Calculated properties

| Crystal | Symmetry | Theory | Remark | Formation energy per atom [eV per atom] | expt. |
|---|---|---|---|---|---|
| Y2Cu3Zn | R-3m, #166 | DFT-PBEsol | - | -0.21 | - |
| CuRh3 | I4/mmm, #139 | PET-OMAD-S (machine-learned potential) | - | 0.04 | - |
| β-TaNO | P21/c | SevenNet-0+D3(BJ) (machine-learned potential) | - | -2.03 | - |
| BaCaNi2Ru2Ge4 | C222, #21 | hybrid DFT (HSE06) | - | -0.52 | - |
| TaMo2 | Cmcm, #63 | SevenNet-0 (machine-learned potential) | - | -0.20 | - |
| Ca5SeS3Te | Cm, #8 | DFT-PBEsol | - | -2.03 | - |
| HgMoN2 | P63mc | DFT (LDA) | doubtful: it includes the strain energy of another functional's geometry | -0.25 | - |
| TiNbSi | P4/nmm, #129 | PET-OMat-S (machine-learned potential) | - | -0.53 | - |
| HfAuIn | F-43m, #216 | DFT (r2SCAN) | - | -0.52 | - |
| WPtNi2 | I-4m2 | DFT (r2SCAN) | - | -0.17 | - |
| LaCd5 | P6/mmm, #191 | vdW-DF3-opt1 | - | -0.24 | - |
| GeSSe | I212121, #24 | DFT-PBEsol | - | -0.28 | - |
| BaSrSi4 | C2221, #20 | DFT (r2SCAN) | - | -0.43 | - |
| Ta2MoZn | P4/mmm | DFT (r2SCAN) | - | -0.09 | - |
| TaAl | Cmmm | rSCAN | doubtful: it includes the strain energy of another functional's geometry | -0.28 | TaAl (phase not stated): formation enthalpy -19.2 kcal/mol (298 K) |
| TaHf2S2Se4 | P3m1, #156 | rev-vdW-DF2 | doubtful: it includes the strain energy of another functional's geometry | -1.30 | - |